At the Meep, on PBEsol level, C49-titanium disilicide (gap: HSE06) shows a reticle-induced offset in best focus between two pitches of 9.8 nm and an image contrast of the mask's dense lines of 90.8 %.
At the strained cells' stresses (r2SCAN+rVV10) level, kesterite Cu2ZnGeS4 [I-4] shows a longitudinal elastic constant supplied to AMSET of 136 GPa.
At the r2SCAN level, the (1 0 2) face of Au₃BiSr₂ [Fmmm] shows a work function of 3.59 eV.
At the r2SCAN+U, with HSE06's ε∞ level, maricite-type AgMnO₄V shows a frequency of the highest optical mode at the Γ point (LO–TO splitting included) of 901 cm⁻¹ and a largest principal refractive index of 2.16.
According to r2SCAN, GaRuO4 [Cmmm] has a formation enthalpy of -1.45 eV/atom.
At the r2SCAN+rVV10 level, the (0001) surface of SrCu4As2 [R-3m] shows a work function of 2.50 eV.
According to r2SCAN, from the optical spectrum, ordered VW₀.₅Mo₀.₅ [F4̄3m] has a free-carrier plasma frequency ωp of 7.23 eV.
According to HSE06, β-calcium tetraborate has a theoretical minimum direct energy gap of 8.90 eV, a density ρ of 3.35 g/cm3 and an energy relative to competing phases of 18 meV per atom.